DFT results

The (100) facet of Hg₃SSe₂ (Cmc2₁) (19.2-Å-thick slab) was studied in HSE06 hybrid DFT, where its E_vac − E_VBM equals 5.82 eV.